Within optB88-vdW, the (110) surface plane of Al1 Ga1 Pt1 Sc1 in Cmc21 (thickness t = 11.5 Å) (remark: doubtful: it includes the strain energy of another functional's geometry) is found to have a γ_surf of 1.85 J/m2.
A substitutional scandium impurity at the zirconium site (ScZr) (site 2 of 3) in ordered Hf0.5Zr0.5C in P3m1 (1/9 substitution) was studied in LDA, where its DOS within ~0.4 eV of E_F equals 0.170 states/eV per atom.